Simulation summary

DFT (PBEsol) predicts that the band of the skeletal bend at Si bonded to three F and Mo (mixed with the Mo-F stretch of F bonded to Mo and Si; the higher in wavenumber of 2 such; one mode per cell) at the reacting site before the step F* + SiF3* → SiF4 (earlier: SiF4 dissociates at its bond to F) on pristine Mo(110) slab (1.1 nm² cell) (remark: such values missed their lab check in r2SCAN+rVV10) has a harm. freq. of 421 cm^-1. r²SCAN on r²SCAN+rVV10 geometries predicts that a freestanding anatase (I41/amd) TiO$_2$ (101) slab with 6 cation layers (2×1 cell, bare, doped with 2 Sm for Ti and 1 O vacancy per 39 Å² cell, dopants in the outermost cation layer) (remark: the same calculation in r2SCAN+rVV10 missed its lab check) has a segregation energy relative to the film centre, negative if favourable of -0.317 eV per Sm. HSE06 hybrid DFT gives Cu$_{i}$ in diamond cubic silicon (charge 0, spin 1/2, about Td symmetry, nucleus: Si with 4 Si at 2.35 to 2.36 Å, 4.78 Å from the atom with the most spin, mean of 4 alike) (remark: probably depends on the cell's size; the isotropic part lacks core polarization) an A$_{iso}$(²⁹Si) of -66.5 MHz and an anisotropic HF interaction constant b for ²⁹Si (defined by A∥ = a + 2b) of -2.11 MHz. DFT (PBEsol) gives the polar Pca2₁ phase of Hf$_{0.25}$Zr$_{0.75}$O$_2$ with 12.5 cat.% Ga and compensating vacancies on 3.12% of O sites (stress-free, one quasi-random Zr21Hf7Ga4O62 cell) (remark: not checked against measurements; the polar phase is strongly distorted) an a-axis length of 5.249 Å, a b-axis lattice parameter of 5.023 Å and a lattice parameter c of 5.063 Å.